V2Sn3S10 (No. 12) / HSE06+D3(BJ) (remark: doubtful: it includes the strain energy of another functional's geometry) / enthalpy of formation: -0.65 eV/atom